Simulation summary

Calculations on Ge–As–Te–Se glass (9 at.% Ge, 20 at.% As, 31 at.% Te and 40 at.% Se) with r2SCAN with HSE06's shift (remark: a learned potential made the glass) yield a refractive index at 1550 nm of 3.244. Calculations on In–As–Se glass (17 at.% In, 26 at.% As and 57 at.% Se) with r2SCAN with HSE06's shift (remark: a learned potential made the glass) yield a refractive index at 1550 nm of 2.958. Calculations on Ge–As–Se glass (35 at.% Ge, 5 at.% As and 60 at.% Se) with r2SCAN with HSE06's shift (remark: a learned potential made the glass) yield a refractive index at 1550 nm of 2.700. Calculations on Ge–As–Se glass (11 at.% Ge, 13 at.% As and 76 at.% Se) with r2SCAN with HSE06's shift (remark: a learned potential made the glass) yield a refractive index at 1550 nm of 2.590. With r2SCAN with HSE06's shift, we obtain for Ge–Sb–Se glass (18 at.% Ge, 26 at.% Sb and 56 at.% Se) (remark: a learned potential made the glass) a refractive index at 1550 nm of 3.214. Calculations on Ge–Se–S glass (26 at.% Ge, 57 at.% Se and 17 at.% S) with r2SCAN with HSE06's shift (remark: a learned potential made the glass) yield a refractive index at 1550 nm of 2.408. With r2SCAN with HSE06's shift, we obtain for amorphous Ge39Se48Te13 (remark: a learned potential made the glass) a refractive index at 1550 nm of 3.112. Calculations on Ge–Se glass (16 at.% Ge and 84 at.% Se) with r2SCAN with HSE06's shift (remark: a learned potential made the glass) yield a refractive index at 1550 nm of 2.533. With r2SCAN with HSE06's shift, we obtain for Ge–Te–Se glass (5 at.% Ge, 85 at.% Te and 10 at.% Se) (remark: a learned potential made the glass) a refractive index at 1550 nm of 4.709. With r2SCAN with HSE06's shift, we obtain for Ge–Te–Se glass (32 at.% Ge, 16 at.% Te and 52 at.% Se) (remark: a learned potential made the glass) a refractive index at 1550 nm of 2.770. Calculations on Ge–Si–Te glass (17 at.% Ge, 18 at.% Si and 65 at.% Te) with r2SCAN with HSE06's shift (remark: a learned potential made the glass) yield a refractive index at 1550 nm of 3.569. With r2SCAN with HSE06's shift, we obtain for amorphous Ge26Se64Te10 (remark: a learned potential made the glass) a refractive index at 1550 nm of 2.553. With r2SCAN with HSE06's shift, we obtain for Ge–Si–Sb–Te glass (6 at.% Ge, 23 at.% Si, 6 at.% Sb and 65 at.% Te) (remark: a learned potential made the glass) a refractive index at 1550 nm of 3.340. With r2SCAN with HSE06's shift, we obtain for Ge–Sb–Se glass (24 at.% Ge, 38 at.% Sb and 38 at.% Se) (remark: a learned potential made the glass) a refractive index at 1550 nm of 4.429. With r2SCAN with HSE06's shift, we obtain for amorphous As15Se85 (remark: a learned potential made the glass) a refractive index at 1550 nm of 2.782. Calculations on In–Te–S glass (7 at.% In, 76 at.% Te and 17 at.% S) with r2SCAN with HSE06's shift (remark: a learned potential made the glass) yield a refractive index at 1550 nm of 4.572.